First-principles data

beryllium selenide (P4_2/mnm, No. 136), [001] axis strained uniaxially by -1%; HSE06; calculated smallest valence-to-conduction band gap at the same k-point 4.425 eV; ΔE vs. the undeformed cell 0.845 meV/atom; σ (uniaxial, tension positive) -1.473 GPa; vs expt.: unstrained BeSe (zincblende, F-43m): smallest direct gap 5.5 eV (direct gap at zone centre)
Tl2HSBr (P4mm, No. 99), fixed Tl2HSI cell; DSH; calculated smallest valence-to-conduction band gap at the same k-point 3.161 eV